{"compound": "otherwise clean Si(001)-2×1", "system": "band of the Ge-H stretch of GeH bonded to three Si (one mode per cell) at the reacting site before the step Cl* + H* → HCl(g) (at neighbouring atoms of two dimers in one row (Ge-Cl and Ge-H)), 2.4 nm² cell", "method": "rev-vdW-DF2", "mean bond distance of the stretching bonds [Å]": 1.546}
{"compound": "amorphous SiO2 with 2.1 OSiMe3 and 2.1 OH per nm²", "system": "band of the antisymmetric Si-O stretch of O bonded to two Si (the 2nd highest in wavenumber of 3 such; one mode per cell), 1.5 nm² cell", "method": "DFT (PBEsol)", "remark": "one small patch, and a learned potential made the glass", "mean bond distance of the stretching bonds [Å]": 1.631}